Computed values

Q: What does PBE give for hexagonal Ti4Fe3 intermetallic [P6/mmm, No. 191]?
A: The density is 6.07 g/cm³, the energy above competing phases is 148 meV/atom, the cohesive energy is 5.34 eV/atom and the states at Fermi level is 0.78 per eV per atom.

Task: estimate the r2SCAN result for monoclinic barium niobium nitride Ba2NbN3 [C2/c, No. 15].
Answer: density 5.62 g/cm³ and cohesive energy 5.40 eV/atom

Task: estimate the PBEsol result for monoclinic Na4Ba5Pd5 intermetallic [Pm, No. 6].
Answer: density 4.79 g/cm³ and states at Fermi level 0.43 per eV per atom

Q: What does r2SCAN+U give for tetragonal radium bismuth cobalt oxide Ra2BiCoO6 [I4/mmm, No. 139]?
A: The density is 9.13 g/cm³ and the energy above competing phases is 44 meV/atom.

Q: What does PBE give for Ca3IrSi [Pmc21]?
A: The density is 4.40 g/cm³, the energy above competing phases is 152 meV/atom, the cohesive energy is 3.88 eV/atom and the states at Fermi level is 0.84 per eV per atom.

Task: estimate the r2SCAN result for orthorhombic LuCoGeSi [Cmcm, No. 63].
Answer: density 8.64 g/cm³, energy above competing phases 35 meV/atom, cohesive energy 5.06 eV/atom and states at Fermi level 0.40 per eV per atom

Q: What does r2SCAN+U give for orthorhombic potassium zirconium vanadium fluoride KZrVF7 [Pnna, No. 52]?
A: The density is 3.72 g/cm³ and the energy above competing phases is 7 meV/atom.

Q: What does r2SCAN+U+rVV10 give for orthorhombic manganese iron oxide MnFe2O4 [Cmcm, No. 63]?
A: The density is 5.47 g/cm³ and the energy above competing phases is 70 meV/atom.
Experimentally, MnFe2O4 (spinel, Fd-3m) has a density of 5 g/cm³ (293 K).

Q: What does r2SCAN give for trigonal Mn3Be2Al intermetallic [P-3m1, No. 164]?
A: The density is 5.11 g/cm³, the energy above competing phases is 103 meV/atom, the cohesive energy is 3.61 eV/atom and the states at Fermi level is 0.44 per eV per atom.

Q: What does r2SCAN+rVV10 give for AgTaCl7 [P-1]?
A: The density is 3.90 g/cm³, the energy above competing phases is 26 meV/atom and the cohesive energy is 3.56 eV/atom.

Task: estimate the r2SCAN+rVV10 result for orthorhombic AuMo2S4Br [Pmm2, No. 25].
Answer: density 5.93 g/cm³, energy above competing phases 28 meV/atom and cohesive energy 4.44 eV/atom

Task: estimate the PBE+U result for monoclinic sodium vanadium fluoride NaV2F6 [C2/m, No. 12].
Answer: density 3.21 g/cm³

Q: What does r2SCAN+rVV10 give for cubic Hg2As2O3 [I2_13, No. 199]?
A: The density is 6.69 g/cm³, the energy above competing phases is 122 meV/atom, the cohesive energy is 3.11 eV/atom and the states at Fermi level is 0.01 per eV per atom.

Q: What does r2SCAN give for BaHg2Tl2 [P42/mnm]?
A: The density is 10.32 g/cm³, the energy above competing phases is -11 meV/atom, the cohesive energy is 1.82 eV/atom and the states at Fermi level is 0.42 per eV per atom.

Task: estimate the PBE result for monoclinic lanthanum copper oxide LaCu2O4 [C2/c, No. 15].
Answer: density 6.33 g/cm³, energy above competing phases -12 meV/atom, cohesive energy 5.02 eV/atom and states at Fermi level 0.14 per eV per atom

Q: What does r2SCAN+rVV10 give for RbScTiO4 [P21/m]?
A: The density is 4.00 g/cm³, the energy above competing phases is 20 meV/atom and the cohesive energy is 6.32 eV/atom.